First-principles data

## bare cubic TaN(100), distorted, ethanol adsorbed, 1.54 nm² cell
transition-state theory on optB88-vdW//r²SCAN+rVV10 results
remark: not checked against measurements; a structure isn't fully relaxed; its electronic state is in doubt; the ideal slab's distortion is peculiar to this cell
Arrhenius Ea for molecular desorption at 250 °C: 1.08 eV
common logarithm of k_des in s⁻¹ for the molecularly adsorbed species leaving intact at 150 °C: 4.0
common logarithm of k_des in s⁻¹ for the molecularly adsorbed species leaving intact at 250 °C: 6.5
common logarithm of k_des in s⁻¹ for the molecularly adsorbed species leaving intact at 350 °C: 8.2
common logarithm of k_des in s⁻¹ for the molecularly adsorbed species leaving intact at 450 °C: 9.4